DFT results

Task: estimate the r2SCAN result for the Ni-Ir compound Ni3Ir2 (space group I4/mmm, tetragonal).
Answer: E_f 0.1 eV/atom

Q: What does r²SCAN+rVV10 give for Ga2SbSe (space group I41/amd)?
A: The E_f is -0.2 eV/atom.

Q: What does r2SCAN give for the cesium strontium telluride Cs2SrTe2 (space group Ibam, orthorhombic) (non-spin-polarized)?
A: The E_f is -1.5 eV/atom.

Q: What does r²SCAN+rVV10 give for (C5H9N4)(CH3O3S)·H2O (space group P-1, triclinic)?
A: The E_f is -0.5 eV/atom.

Task: estimate the r2SCAN result for Zr4CN3 (space group C2/m).
Answer: E_f -1.7 eV/atom

Q: What does r²SCAN+rVV10 give for Ta2W2O11 (space group R-3m)?
A: The E_f is -2.6 eV/atom.

Task: estimate the r2SCAN result for LiScSiO4 (space group Pnma, orthorhombic).
Answer: E_f -3.2 eV/atom

Task: estimate the PBEsol result for Ti2CN (space group R-3m, rhombohedral).
Answer: E_f -1.4 eV/atom